Calculated properties

* CdZnPb2As4 (I-4): MS0 (remark: doubtful: it includes the strain energy of another functional's geometry) enthalpy of formation -0.02 eV per atom